Relaxed structures from a DFT study of interstitial H near the interface of Si2N2O on Si(001)

They can include metastable forms and reference structures, such as a clean host or a free molecule. Learned potentials proposed many of the starting structures, and made any amorphous part.

A periodic cell (H17N100O50Si322, charge -1), relaxed in HSE06:
489
Lattice="11.5491 11.5491 0 -11.5491 11.5491 0 -0.0578 0.2343 28.0609" pbc="T T T"
O -4.216 7.489 0.094
O 7.352 7.497 0.084
N -0.221 11.775 0.168
N 11.321 11.773 0.169
N -8.042 14.861 0.373
N 3.485 14.883 0.376
Si -2.044 3.91 0.735
Si -5.008 11.505 0.673
Si 6.536 11.495 0.68
Si -2.358 15.492 0.756
Si -5.674 7.638 0.865
Si 5.895 7.622 0.858
Si 1.364 7.758 0.915
Si -10.173 11.874 0.895
Si 1.376 11.876 0.901
Si -6.421 15.236 0.908
Si 5.081 15.244 0.944
Si 1.358 19.302 0.911
Si -1.072 7.807 1.018
Si 9.699 11.647 0.988
Si -1.847 11.671 0.988
Si -1.067 19.347 1.036
Si 2.089 4.009 1.144
Si 2.048 15.565 1.144
H -3.783 15.635 1.433
Si -9.65 9.799 2.039
Si 1.894 9.802 2.047
Si -1.919 5.866 2.099
Si 5.966 9.641 2.097
Si -5.585 9.655 2.098
Si -5.714 13.368 2.115
Si 5.81 13.359 2.125
Si -1.863 17.396 2.11
Si 5.636 5.693 2.176
Si -1.992 13.639 2.236
Si 5.588 17.262 2.195
Si -2.018 2.06 2.259
Si -1.792 9.688 2.252
Si -1.788 21.228 2.263
Si 1.68 2.077 2.416
Si 1.933 5.973 2.367
Si 1.674 13.629 2.422
Si 1.928 17.526 2.374
Si -7.648 9.762 3.379
Si 3.902 9.755 3.379
Si -3.862 17.377 3.437
Si -3.903 5.814 3.454
Si -7.728 13.46 3.479
Si 3.805 13.461 3.494
Si -0.062 5.774 3.604
Si -3.761 9.622 3.572
Si 7.788 9.614 3.576
Si 0.09 9.749 3.621
Si -3.889 13.533 3.581
Si 7.629 13.541 3.598
Si -0.05 17.35 3.628
Si 0.099 21.298 3.623
Si -0.182 2.041 3.747
Si 3.857 5.929 3.666
Si -0.188 13.585 3.745
Si 3.831 17.48 3.695
Si -3.873 3.939 4.904
Si -3.863 7.708 4.915
Si -0.011 7.766 4.918
Si -7.681 7.901 4.918
Si 3.877 7.889 4.909
Si -7.715 11.596 4.888
Si -3.848 11.588 4.912
Si 3.831 11.59 4.89
Si 7.701 11.58 4.911
Si -7.704 15.432 4.855
Si 3.836 15.43 4.871
Si -3.866 15.491 4.878
Si -3.857 19.247 4.922
Si 0.001 19.325 4.941
Si -0.029 0.076 5.017
Si -0.031 11.627 5.019
Si -0.06 15.497 5.048
Si -0.063 3.946 5.053
Si -5.791 15.487 6.235
Si -2 3.938 6.339
Si 1.943 3.896 6.265
Si -5.777 7.805 6.3
Si -1.941 7.751 6.298
Si 1.933 7.784 6.267
Si 5.777 7.806 6.3
Si -9.616 11.623 6.299
Si -5.786 11.61 6.257
Si -1.967 11.595 6.335
Si 1.93 11.617 6.301
Si 5.761 11.61 6.257
Si 9.583 11.596 6.335
Si 1.933 15.442 6.275
Si -2.001 15.488 6.328
Si 5.746 15.487 6.252
Si -1.938 19.308 6.305
Si 1.935 19.346 6.288
Si 1.945 5.827 7.608
Si 5.74 5.84 7.63
Si -5.783 13.563 7.604
Si 5.765 13.559 7.611
Si 1.944 17.377 7.614
Si 5.738 17.393 7.638
Si -1.959 5.843 7.691
Si -9.641 9.707 7.667
Si -5.784 9.726 7.666
Si -1.968 9.678 7.685
Si 1.905 9.695 7.656
Si 5.764 9.724 7.666
Si 9.583 9.681 7.69
Si -1.963 13.549 7.661
Si 1.929 13.545 7.654
Si 9.586 13.545 7.666
Si -9.618 13.55 7.65
Si -1.958 17.391 7.686
Si -0.012 2.003 8.994
Si -3.897 5.836 9.027
Si 0.016 5.801 8.979
Si 3.829 5.819 9.009
Si -7.712 9.721 9.027
Si -0.015 9.69 9.018
Si 3.833 9.717 9.021
Si -7.694 13.576 8.991
Si -3.887 13.558 9.009
Si -0.016 13.551 8.993
Si 3.852 13.573 8.995
Si 7.661 13.556 9.013
Si -3.895 17.384 9.023
Si 0.013 17.35 8.98
Si 3.826 17.369 9.015
Si -0.014 21.245 9.024
Si -3.887 9.722 9.053
Si 7.661 9.724 9.055
Si 0.009 7.722 10.32
Si 3.83 7.755 10.329
Si 0.008 19.272 10.32
Si 3.828 19.307 10.333
Si -0.013 0.098 10.364
Si -0.002 3.901 10.396
Si -3.901 7.767 10.359
Si 7.648 7.765 10.356
Si -0.014 11.644 10.36
Si -7.706 11.682 10.368
Si -3.886 11.671 10.405
Si 3.84 11.676 10.367
Si 7.663 11.669 10.408
Si -0.003 15.449 10.396
Si -7.729 15.457 10.414
Si -3.885 15.453 10.41
Si 3.82 15.455 10.417
Si 7.664 15.453 10.412
Si -1.931 7.729 11.633
Si -1.933 19.278 11.633
Si -5.826 7.73 11.707
Si 5.724 7.729 11.705
Si 1.921 7.76 11.69
Si -9.632 11.716 11.722
Si -1.932 11.656 11.723
Si 1.914 11.715 11.72
Si 9.617 11.657 11.725
Si 1.919 19.309 11.692
Si -1.934 3.894 11.761
Si 1.897 3.9 11.813
Si -5.816 11.681 11.773
Si 5.73 11.679 11.773
Si -5.813 15.434 11.789
Si -1.935 15.443 11.76
Si 1.896 15.449 11.814
Si 5.736 15.433 11.79
Si -1.92 9.657 12.944
Si 1.908 9.743 12.95
Si -1.921 21.205 12.945
Si -9.641 9.744 12.951
Si -5.852 9.68 12.986
Si 5.698 9.678 12.987
Si -1.971 5.861 13.056
Si 1.923 5.874 13.112
Si -5.802 17.369 13.111
Si -1.973 17.41 13.056
Si 1.922 17.422 13.113
Si 5.747 17.369 13.111
Si -1.892 1.983 13.176
Si -1.892 13.532 13.175
Si -9.659 13.547 13.261
Si 1.889 13.546 13.261
Si -5.827 13.563 13.253
Si 5.721 13.562 13.253
Si -3.878 9.546 14.201
Si 7.671 9.545 14.202
Si -7.776 9.698 14.337
Si 3.774 9.698 14.336
Si 0.003 9.828 14.276
Si 0.002 21.377 14.277
Si -0.054 5.995 14.387
Si -0.056 17.544 14.387
Si -3.873 5.782 14.461
Si 3.852 5.804 14.505
Si -3.816 13.491 14.523
Si 7.732 13.491 14.522
Si -3.873 17.33 14.462
Si 3.852 17.353 14.505
Si -0.032 2.041 14.689
Si -7.759 13.534 14.705
Si 3.79 13.534 14.705
Si -0.033 13.59 14.688
Si -3.891 11.368 15.59
Si 7.658 11.369 15.59
Si -3.948 7.754 15.726
Si 3.774 7.807 15.718
Si -0.021 8.002 15.665
Si -3.947 19.302 15.728
Si 3.775 19.354 15.718
Si -0.022 19.55 15.665
Si 0.001 4.193 15.847
Si -0.001 15.742 15.847
Si -3.737 3.895 15.894
Si -7.753 11.439 15.908
Si 3.796 11.438 15.908
Si -0.109 11.494 15.94
Si -3.738 15.444 15.897
Si -0.108 23.043 15.941
Si 3.806 4.005 16.079
Si 3.807 15.553 16.079
Si -1.995 8.23 16.905
Si -5.704 10.688 16.893
Si 5.845 10.687 16.893
Si -1.995 19.777 16.909
Si 1.852 7.867 17.084
Si -5.895 8.174 17.054
Si 5.653 8.173 17.054
Si 1.851 19.413 17.081
Si -2.184 11.123 17.161
Si 9.365 11.123 17.161
Si -5.657 15.215 17.227
Si 5.894 15.215 17.225
Si -1.823 4.432 17.305
Si 1.799 4.642 17.325
Si -9.719 11.103 17.262
Si 1.83 11.103 17.261
Si -1.823 15.981 17.309
Si 1.798 16.191 17.322
N 1.685 6.303 18.026
N 1.904 9.446 17.982
N -2.448 9.595 18.043
N 9.098 9.596 18.043
O -2.265 12.552 18.004
O 9.285 12.551 18.007
N 1.685 17.851 18.025
N 1.907 20.992 17.979
H -1.502 3.361 18.269
N -5.469 13.74 18.259
N 6.087 13.74 18.255
H -1.501 14.91 18.272
O -6.222 7.253 18.415
O 5.323 7.253 18.415
O 1.497 3.495 18.48
Si -1.779 6.591 18.456
O 1.496 15.042 18.474
Si -1.78 18.14 18.462
N -9.612 12.204 18.609
N 1.939 12.206 18.606
N -5.248 16.234 18.623
N 6.309 16.234 18.62
Si -5.397 12.043 18.726
Si 6.154 12.044 18.725
N -3.287 7.164 19.083
N -3.288 18.716 19.087
Si 1.729 2.205 19.422
Si 5.497 5.972 19.419
Si 1.731 13.756 19.419
Si 5.504 17.52 19.418
Si -3.246 8.857 19.472
Si 8.302 8.861 19.474
Si -2.703 13.005 19.486
Si 8.847 13.004 19.488
Si -4.912 14.805 19.504
Si 6.644 14.804 19.501
N -0.529 7.045 19.637
N -6.693 11.211 19.603
N 4.858 11.214 19.601
N -0.528 18.585 19.645
Si 1.114 6.555 19.679
Si 1.659 9.453 19.688
Si -8.235 11.887 19.718
Si 3.316 11.891 19.713
Si 1.117 18.096 19.682
Si 1.658 20.995 19.683
H -3.644 6.685 19.902
O -4.73 9.393 19.923
O 6.82 9.399 19.936
N -4.057 12.029 19.874
N 7.49 12.032 19.877
H -3.65 18.237 19.905
N 4.104 5.131 19.995
O 0.083 9.649 20.035
N -8.18 13.597 19.969
N 3.374 13.601 19.961
N -3.311 14.562 19.96
N 8.245 14.563 19.961
N 4.114 16.677 19.994
O 0.082 21.192 20.022
N 2.107 7.907 20.337
N 2.107 19.451 20.337
O -1.426 12.721 20.439
O 10.12 12.716 20.445
N -9.027 10.616 20.608
N 2.525 10.627 20.611
Si -0.703 8.396 20.719
Si -6.032 10.014 20.749
Si -7.435 14.962 20.662
Si 4.124 14.96 20.661
Si -0.701 19.944 20.718
N 1.337 5.31 20.779
O -5.282 6.476 20.822
O 6.26 6.479 20.821
Si 5.513 10.022 20.754
O -5.845 14.667 20.84
O 5.714 14.661 20.837
N 1.353 16.848 20.774
N 0.802 2.491 20.933
N -2.32 8.794 20.936
N 0.812 14.034 20.93
N -2.316 20.351 20.934
Si 2.993 5.474 21.239
Si 3.004 17.017 21.24
N -6.819 8.592 21.43
N 4.727 8.599 21.43
Si -0.707 2.064 21.59
Si -4.057 11.887 21.592
Si 7.484 11.892 21.595
Si -0.702 13.617 21.586
Si -3.118 3.261 21.677
Si -3.115 14.808 21.675
O -1.508 3.49 21.782
Si 1.336 3.9 21.789
Si 3.076 8.135 21.804
O -1.506 15.041 21.769
Si 1.354 15.437 21.792
Si 3.079 19.679 21.803
N 3.052 3.88 21.873
N 3.072 15.426 21.88
N -5.525 11.137 21.988
N 6.014 11.152 21.994
H -3.855 4.436 22.116
Si -5.643 7.448 22.104
Si 5.902 7.455 22.101
H -3.855 15.982 22.115
O -0.038 8.173 22.186
O -0.034 19.737 22.185
Si -9.135 10.768 22.284
Si 2.416 10.783 22.288
N -2.839 10.978 22.335
N 8.701 10.981 22.339
N 3.057 6.584 22.509
Si -2.865 9.295 22.478
Si 8.683 9.297 22.476
N -3.509 13.316 22.481
N 8.036 13.321 22.486
N 3.068 18.13 22.506
N -4.383 8.475 22.736
N 7.172 8.469 22.737
O -7.944 11.722 22.71
O 3.604 11.734 22.733
O -10.476 11.428 22.838
O 1.08 11.444 22.847
N -8.965 9.249 22.99
N 2.581 9.258 22.984
N -0.802 1.418 23.208
Si -6.429 11.865 23.221
Si 5.121 11.894 23.231
N -0.801 12.973 23.205
N 0.792 4.259 23.435
Si -2.41 12.266 23.405
Si 9.131 12.267 23.408
N -6.395 13.574 23.386
N 5.138 13.604 23.4
H -5.517 14.071 23.436
H 6.011 14.108 23.446
N 0.803 15.808 23.413
N -6.168 6.385 23.465
N 5.372 6.406 23.46
H -4.77 8.824 23.612
H 6.809 8.776 23.638
Si -0.46 8.068 23.749
Si -0.465 19.617 23.746
Si 0.805 1.084 23.889
O -3.608 6.051 23.872
N -1.818 9.127 23.91
Si 0.805 12.652 23.897
O -3.614 17.58 23.874
N -1.035 18.048 23.936
N -1.818 20.685 23.907
Si 3.768 5.974 23.987
N -1.028 6.496 23.958
N -9.365 13.679 23.957
N 2.167 13.712 23.983
Si 3.772 17.527 23.99
Si -7.69 14.149 24.305
Si 3.83 14.171 24.315
N 3.481 4.314 24.434
Si -0.241 5.097 24.431
Si -0.246 16.641 24.385
N 3.469 15.883 24.465
Si -5.027 5.979 24.622
Si 2.184 9.349 24.643
Si -5.04 17.501 24.601
Si 2.169 20.887 24.646
Si 1.878 3.684 24.675
Si 1.851 15.282 24.73
Si -2.351 5.938 24.838
N 0.873 8.203 24.842
N -6.178 11.327 24.812
N 5.397 11.376 24.825
Si -2.346 17.473 24.828
N 0.864 19.737 24.845
H -9.826 10.67 24.93
H 1.755 10.682 24.942
N -3.023 11.572 24.899
N 8.518 11.579 24.906
N -1.682 4.354 25.033
N -1.668 15.895 24.989
H -6.426 10.395 25.114
H 5.208 10.433 25.132
O -5.095 15.987 25.161
Si -2.341 10.044 25.278
Si 9.194 10.041 25.275
O 6.545 16.043 25.265
N 3.202 6.789 25.404
O 0.555 12.245 25.446
O -11.001 12.255 25.447
N 3.209 18.362 25.392
O 3.443 9.294 25.738
O -5.12 7.141 25.762
O 6.438 7.08 25.778
O -8.138 9.312 25.762
N 0.737 17.001 25.809
N 0.684 5.514 25.867
Si 1.51 6.976 25.873
Si 1.513 18.498 25.861
N -7.439 13.607 25.965
N 4.106 13.638 25.981
O -3.462 9.195 26.107
O 8.061 9.185 26.079
Si -6.149 12.498 26.062
Si 5.405 12.546 26.077
N -4.711 13.47 26.098
N 6.858 13.517 26.15
O -2.654 6.683 26.249
O -2.623 18.248 26.229
N 1.631 3.232 26.34
O -1.142 10.492 26.285
N -1.756 13.292 26.32
N 9.786 13.291 26.332
O -1.156 22.042 26.285
Si -3.294 12.542 26.366
Si 8.249 12.537 26.377
N 1.594 14.755 26.379
Si -1.795 14.999 26.446
Si -1.791 3.435 26.462
Si -0.581 12.032 26.545
Si 10.965 12.025 26.546
Si -4.721 15.144 26.524
Si -3.858 7.719 26.603
Si 6.875 15.178 26.623
Si -3.849 19.248 26.592
Si 3.541 7.943 26.652
Si 3.524 19.498 26.658
Si -8.61 13.976 27.153
Si 2.921 13.977 27.167
N -3.23 15.434 27.227
Si 0.802 4.41 27.263
Si 0.712 15.929 27.288
N -3.176 3.883 27.386
N 1.98 7.664 27.391
N 1.967 19.186 27.387
O -6.107 11.656 27.465
O 5.446 11.681 27.466
O -5.808 15.728 27.529
O 5.784 15.768 27.614
N -0.759 3.987 27.704
O -6.861 8.02 27.741
O 4.705 8.014 27.733
H -1.536 8.161 27.667
N -0.86 15.595 27.72
H -1.535 19.716 27.685
O 2.418 12.547 27.815
O -9.154 12.557 27.792
N 8.136 11.845 28.011
N -3.411 11.857 28.005
